Simulation summary

Q: What does SOGGA give for Cr-site vanadium in monoclinic CrWN₂ [Cm] (1 in 8) (remark: doubtful: it includes the strain energy of another functional's geometry)?
A: The substitutional energy is -1.18 eV.

Task: estimate the HISS result for the (001) facet of monoclinic CuBiO₃ [P2₁/c] (12.6 Å film).
Answer: electron affinity (EA) 4.42 eV